{"compound": "La4 N4 O1 Sr1", "space_group": "I4/m, tetragonal", "system": "conduction electrons", "method": "HSE06 with spin–orbit coupling", "thermopower S with 1e+18 carriers/cm³ at 900 K [μV K⁻¹]": -641, "thermopower S with 1e+19 carriers/cm³ at 900 K [μV K⁻¹]": -447, "thermopower S with 1e+20 carriers/cm³ at 900 K [μV K⁻¹]": -254, "thermopower S with 1e+21 carriers/cm³ at 900 K [μV K⁻¹]": -87}
{"compound": "zircon-type LuVO4", "method": "DFT (r2SCAN)", "gravimetric heat capacity (T = 300 K) [J/g·K]": 0.385}
{"compound": "Mg3 Mo1 N4", "space_group": "C2/m, monoclinic", "system": "at 300 K", "method": "DFT (r2SCAN)", "lattice component of thermal conductivity (κl) [W/m-K]": 18, "lattice thermal conductivity without isotope scattering [W/m-K]": 19, "lattice thermal conductivity including grain-boundary scattering (100 nm grains) [W/m-K]": 8.8, "lattice heat diffusivity [mm²/s]": 7.5, "CV per unit volume [MJ/(m³ K)]": 2.43, "heat-capacity-weighted phonon–phonon linewidth in per cent of frequency": 1.2}
{"compound": "Al1 As1 O4", "space_group": "Cmmm, orthorhombic", "system": "at 300 K", "method": "DFT (r2SCAN)", "frequency at 50% cumulative lattice thermal conductivity [1/cm]": 148, "frequency at 90% cumulative lattice thermal conductivity [1/cm]": 380}
{"compound": "Mo2SeS3", "space_group": "P3m1", "method": "r2SCAN and r2SCAN+rVV10", "maximum Pockels coefficient r_max [pm/V]": 2.75, "maximum electro-optic figure of merit n³r [pm/V]": 41.1, "max. EO figure of merit n³r/εr (εr parallel to the field) [pm/V]": 6.74}
{"compound": "Ca1 Gd2 O4", "space_group": "Fd-3m, cubic", "system": "at 600 K", "method": "DFT (r2SCAN)", "50% thermal conductivity accumulation frequency at 100 nm grain size [1/cm]": 64, "90% thermal conductivity accumulation frequency at 100 nm grain size [1/cm]": 125}
{"compound": "Al2SbAs", "space_group": "I-42d", "method": "r2SCAN+rVV10", "a-axis CTE at 300 K [ppm/K]": 4.7, "αb (300 K) [ppm/K]": 4.7, "lattice thermal expansion coefficient (1/c)(dc/dT) at 300 K [ppm/K]": 4.2}
{"compound": "CuAuF5", "space_group": "P-1", "system": "at 300 K", "method": "DFT (r2SCAN)", "50% thermal conductivity accumulation frequency at 100 nm grain size [1/cm]": 59, "90% thermal conductivity accumulation frequency at 100 nm grain size [1/cm]": 256}
{"compound": "S6 Sc3 Y1", "space_group": "P21/m, monoclinic", "method": "HSE06 with spin–orbit coupling", "intrinsic conductivity per unit relaxation time (σ/τ) along the best-conducting principal axis at T = 900 K [×10¹⁸ per Ω m s]": 0.00042, "second-largest eigenvalue of the σ/τ tensor at zero doping and 900 K [×10¹⁸ per Ω m s]": 0.00042, "intrinsic conductivity per relaxation time σ/τ at 900 K along the least conductive axis [×10¹⁸ per Ω m s]": 0.00017}
{"compound": "Ba3Sc2S6", "space_group": "I4/mmm", "method": "r2SCAN+rVV10", "remark": "without LO-TO splitting", "highest phonon wavenumber at q = 0 (without LO–TO splitting) [1/cm]": 413}
{"compound": "La1 O1 P1 Zn1", "space_group": "P4/nmm, tetragonal", "method": "DFT (r2SCAN)", "total (electronic + ionic) dielectric constant": 24.0}
{"compound": "Sr6Cu(CN2)2N3", "space_group": "P21/c", "system": "electrons", "method": "HSE06 with spin–orbit coupling", "peak relaxation-time-normalized power factor at 300 K [×10¹⁰ W/(m K² s)]": 6.5, "peak relaxation-time-normalized power factor at 600 K [×10¹⁰ W/(m K² s)]": 17, "peak relaxation-time-normalized power factor at 900 K [×10¹⁰ W/(m K² s)]": 28}
{"compound": "F7 V1 Y1", "space_group": "P21/c, monoclinic", "method": "r2SCAN+U", "specific heat capacity at constant volume cV (T = 298 K) [J/g·K]": 0.678}
{"compound": "SrMgB2O5", "space_group": "P21/c", "method": "DFT (r2SCAN)", "conduction-band Fröhlich electron–phonon coupling constant": 2.72, "conduction-band polaron binding energy [meV]": 166, "electron effective mass including polaronic renormalisation [m0]": 0.87, "hole–LO-phonon Fröhlich coupling αh": 10.6, "average energy of the polar longitudinal-optic modes [meV]": 58}
{"compound": "Dy1 F1 Mo1 O4", "space_group": "P21/c, monoclinic", "method": "DFT (r2SCAN)", "square root of the a-axis mean-square displacement of Dy at 298 K [angstrom]": 0.074, "u_rms(Dy) along b at 298 K [angstrom]": 0.078, "Dy c-axis RMS displacement at 298 K [angstrom]": 0.068, "square root of the a-axis mean-square displacement of Mo at 298 K [angstrom]": 0.078, "u_rms(Mo) along b at 298 K [angstrom]": 0.069, "Mo c-axis RMS displacement at 298 K [angstrom]": 0.075}
{"compound": "monoclinic Ba2TiO4", "method": "DFT (r2SCAN)", "average Ba vibrational frequency ωav [1/cm]": 98, "average Ti vibrational frequency ωav [1/cm]": 388, "average O vibrational frequency ωav [1/cm]": 355}
{"compound": "Ag3 Bi1 O4", "space_group": "P-43n, cubic", "method": "DFT (r2SCAN)", "remark": "has imaginary modes; without LO-TO splitting", "highest phonon wavenumber at q = 0 (without LO–TO splitting) [1/cm]": 413}
{"compound": "Ca6HfS8", "space_group": "Fm-3m", "system": "at 600 K", "method": "DFT (r2SCAN)", "50% thermal conductivity accumulation frequency at 100 nm grain size [1/cm]": 89, "90% thermal conductivity accumulation frequency at 100 nm grain size [1/cm]": 202}
{"compound": "Ga1 O6 Y3", "space_group": "Cmc21, orthorhombic", "method": "DFT (r2SCAN)", "remark": "signs depend on the cell's orientation", "ionic part of the EO coefficient r33 [pm/V]": 1.34, "ionic part of the EO coefficient r23 [pm/V]": -0.88, "ionic part of the EO coefficient r51 [pm/V]": -0.63, "ionic part of the EO coefficient r13 [pm/V]": -0.53, "ionic part of the EO coefficient r42 [pm/V]": -0.42}
{"compound": "Ga2 Mg3 Se6", "space_group": "R3, rhombohedral", "system": "conduction electrons", "method": "HSE06 with spin–orbit coupling", "peak relaxation-time-normalized power factor at 300 K [×10¹⁰ W/(m K² s)]": 2.0, "peak relaxation-time-normalized power factor at 600 K [×10¹⁰ W/(m K² s)]": 5.2, "peak relaxation-time-normalized power factor at 900 K [×10¹⁰ W/(m K² s)]": 9.0}
{"compound": "K2NbF7", "space_group": "P21/c", "method": "DFT (r2SCAN)", "1D u_rms(K) at 298 K [angstrom]": 0.144, "1D u_rms(Nb) at 298 K [angstrom]": 0.110, "1D u_rms(F) at 298 K [angstrom]": 0.170}
{"compound": "Bi1 F5 Sr1", "space_group": "C2/c, monoclinic", "system": "conduction electrons", "method": "r2SCAN with spin–orbit coupling", "thermopower S with 1e+18 carriers/cm³ at 900 K [μV K⁻¹]": -806, "thermopower S with 1e+19 carriers/cm³ at 900 K [μV K⁻¹]": -608, "thermopower S with 1e+20 carriers/cm³ at 900 K [μV K⁻¹]": -409, "thermopower S with 1e+21 carriers/cm³ at 900 K [μV K⁻¹]": -213}
{"compound": "CaInF3", "space_group": "R3m", "method": "DFT (r2SCAN)", "Ca c-axis RMS displacement at 298 K [angstrom]": 0.111, "u_rms,⊥c(Ca, 298 K) [angstrom]": 0.098, "In c-axis RMS displacement at 298 K [angstrom]": 0.117, "u_rms,⊥c(In, 298 K) [angstrom]": 0.147, "F c-axis RMS displacement at 298 K [angstrom]": 0.137, "u_rms,⊥c(F, 298 K) [angstrom]": 0.149}
{"compound": "Mg3HgSe4", "space_group": "Pmn21", "method": "r2SCAN and r2SCAN+rVV10", "maximum Pockels coefficient r_max [pm/V]": 3.59, "maximum electro-optic figure of merit n³r [pm/V]": 42.8, "max. EO figure of merit n³r/εr (εr parallel to the field) [pm/V]": 4.64}
{"compound": "Al4 Ba1 S7", "space_group": "Pmn21, orthorhombic", "system": "conduction electrons", "method": "HSE06 with spin–orbit coupling", "thermopower S with 1e+18 carriers/cm³ at 300 K [μV K⁻¹]": -439, "thermopower S with 1e+19 carriers/cm³ at 300 K [μV K⁻¹]": -246, "thermopower S with 1e+20 carriers/cm³ at 300 K [μV K⁻¹]": -93, "thermopower S with 1e+21 carriers/cm³ at 300 K [μV K⁻¹]": -46}
{"compound": "InNbO4", "space_group": "Pnc2", "method": "DFT (r2SCAN)", "maximum thickness-shear electromechanical coupling coefficient k² [%]": 23.1, "maximum effective transverse piezoelectric coefficient e31,f [C/m²]": 1.94, "highest piezoelectric harvester figure of merit [GPa]": 17.9}
{"compound": "C2 K2 Pd1", "space_group": "P-3m1, trigonal", "system": "hole carriers", "method": "HSE06 with spin–orbit coupling", "thermopower S with 1e+18 carriers/cm³ at 300 K [μV K⁻¹]": 719, "thermopower S with 1e+19 carriers/cm³ at 300 K [μV K⁻¹]": 521, "thermopower S with 1e+20 carriers/cm³ at 300 K [μV K⁻¹]": 323, "thermopower S with 1e+21 carriers/cm³ at 300 K [μV K⁻¹]": 124}
{"compound": "Br5 Sn2 Tl1", "space_group": "I4/mcm, tetragonal", "method": "r2SCAN+rVV10", "average Tl vibrational frequency ωav [1/cm]": 35, "average Sn vibrational frequency ωav [1/cm]": 75, "average Br vibrational frequency ωav [1/cm]": 89}
{"compound": "N3 P1 Si1", "space_group": "P21, monoclinic", "method": "DFT (r2SCAN)", "remark": "signs depend on the cell's orientation", "electronic part of the linear electro-optic coefficient r22 [pm/V]": -0.52, "electronic part of the linear electro-optic coefficient r43 [pm/V]": 0.54, "electronic part of the linear electro-optic coefficient r32 [pm/V]": 0.50, "electronic part of the linear electro-optic coefficient r12 [pm/V]": 0.37, "electronic part of the linear electro-optic coefficient r61 [pm/V]": 0.35, "electronic part of the linear electro-optic coefficient r41 [pm/V]": 0.00}
{"compound": "Nb1 P2 S8", "space_group": "P-4n2, tetragonal", "system": "at 600 K", "method": "DFT (r2SCAN)", "frequency at 50% cumulative lattice thermal conductivity [1/cm]": 38, "frequency at 90% cumulative lattice thermal conductivity [1/cm]": 90}
{"compound": "C12H8MnN4S2", "space_group": "C2/c", "method": "r2SCAN+rVV10", "remark": "without LO-TO splitting", "highest phonon wavenumber at q = 0 (without LO–TO splitting) [1/cm]": 3222}
{"compound": "Ga4 O8 Si1", "space_group": "C2/m, monoclinic", "method": "DFT (r2SCAN)", "total (electronic + ionic) dielectric constant": 10.6}